Simulation summary

Task: estimate the DFT (PBEsol) result for BaSr2CaZn (No. 123).
Answer: volume per atom 45.2 Å³/atom

Task: estimate the HSE06+D3(BJ) result for Sn2HfS2Se4 (No. 156).
Answer: volume per atom 23.5 Å³/atom